{"formula": "MoCl5 on TiN(111) capped by 1 ML O in the N lattice sites of the next layer", "case": "adsorbed as the whole molecule, 1.08 per square nanometre", "xc": "r²SCAN+rVV10", "remark": "an idealized termination; a bond of the surface opens", "net Bader charge on the adsorbate [e]": -0.61, "work function change on adsorption [eV]": 0.08, "magnitude of the adsorbate's Hirshfeld spin moment [μB]": 1.96}